Computed values

Calculations on Rb₂KZnCl₅ (I4/mcm) with r²SCAN+rVV10 shifted to the HSE06 gap yield a zero-frequency electronic refractive index of 1.63, an electronic dielectric constant of 2.66, a refractive index n (λ = 589 nm) of 1.65, a birefringence Δn at long wavelengths of 0.003, an optical anisotropy Δn (589 nm) of 0.003 and an Abbe no. of 49.
Calculations on Sr₂RhPaO₆ (Fm3̄m) with r²SCAN shifted to the HSE06 gap yield a zero-frequency electronic refractive index of 2.14, an electronic dielectric constant of 4.60, a refractive index n (λ = 589 nm) of 2.20, an Abbe no. of 27, an energy at which direct absorption first reaches 1 per micrometre of 4.25 eV and a computed offset of the absorption onset above the band gap of 0.32 eV.
Calculations on ZnAt₂ (P4₂/nmc) with r²SCAN+rVV10 shifted to the HSE06 gap yield a zero-frequency electronic refractive index of 2.33, an electronic dielectric constant of 5.41, a refractive index n (λ = 589 nm) of 2.52, a birefringence Δn at long wavelengths of 0.016, an optical anisotropy Δn (589 nm) of 0.026 and an energy at which direct absorption first reaches 1 per micrometre of 2.24 eV.
Calculations on RbBa₂BiO₅ (Immm) with r²SCAN shifted to the HSE06 gap yield a zero-frequency electronic refractive index of 1.96, an electronic dielectric constant of 3.86, a refractive index n (λ = 589 nm) of 2.03, a birefringence Δn at long wavelengths of 0.067, an optical anisotropy Δn (589 nm) of 0.078 and an Abbe no. of 17.
With r²SCAN+rVV10 shifted to the HSE06 gap, we obtain for Be(BH₄)₂ (C2/c) a zero-frequency electronic refractive index of 1.63, an electronic dielectric constant of 2.67, a refractive index n (λ = 589 nm) of 1.65, a birefringence Δn at long wavelengths of 0.089, an optical anisotropy Δn (589 nm) of 0.095 and an Abbe no. of 49.
With r²SCAN+U+rVV10 shifted to the HSE06 gap, we obtain for Rb₃AgCo₂Cl₈ (P3̄m1) a zero-frequency electronic refractive index of 1.69, an electronic dielectric constant of 2.85, a refractive index n (λ = 589 nm) of 1.72, a birefringence Δn at long wavelengths of 0.035, an optical anisotropy Δn (589 nm) of 0.037 and an Abbe no. of 34.
With r²SCAN+rVV10 shifted to the HSE06 gap, we obtain for K₂Sr₃Br₈ (C2/m) a zero-frequency electronic refractive index of 1.64, an electronic dielectric constant of 2.68, a refractive index n (λ = 589 nm) of 1.66, a birefringence Δn at long wavelengths of 0.008, an optical anisotropy Δn (589 nm) of 0.008 and an Abbe no. of 37.
With r²SCAN shifted to the HSE06 gap, we obtain for AgMgIrF₆ (P3̄1c) a zero-frequency electronic refractive index of 1.60, an electronic dielectric constant of 2.56, a refractive index n (λ = 589 nm) of 1.62, a birefringence Δn at long wavelengths of 0.021, an optical anisotropy Δn (589 nm) of 0.020 and an Abbe no. of 41.
Calculations on Rb4PbMg3F12 (Im-3m) with r²SCAN shifted to the HSE06 gap yield a zero-frequency electronic refractive index of 1.51, an electronic dielectric constant of 2.28, a refractive index n (λ = 589 nm) of 1.52, an Abbe no. of 66, an energy at which direct absorption first reaches 1 per micrometre of 7.06 eV and a computed offset of the absorption onset above the band gap of 0.02 eV.
With r²SCAN+rVV10 shifted to the HSE06 gap, we obtain for K₃TlCl₄ (I4/mmm) a zero-frequency electronic refractive index of 1.71, an electronic dielectric constant of 2.92, a refractive index n (λ = 589 nm) of 1.75, a birefringence Δn at long wavelengths of 0.028, an optical anisotropy Δn (589 nm) of 0.037 and an Abbe no. of 25.
With r²SCAN shifted to the HSE06 gap, we obtain for MgZr₂F₁₀ (C2/c) a zero-frequency electronic refractive index of 1.50, an electronic dielectric constant of 2.26, a refractive index n (λ = 589 nm) of 1.51, a birefringence Δn at long wavelengths of 0.025, an optical anisotropy Δn (589 nm) of 0.026 and an Abbe no. of 79.
Calculations on Rb₂(AsF₆)F₂ (C2/m) with r²SCAN shifted to the HSE06 gap yield a zero-frequency electronic refractive index of 1.38, an electronic dielectric constant of 1.90, a refractive index n (λ = 589 nm) of 1.39, a birefringence Δn at long wavelengths of 0.119, an optical anisotropy Δn (589 nm) of 0.139 and an Abbe no. of 44.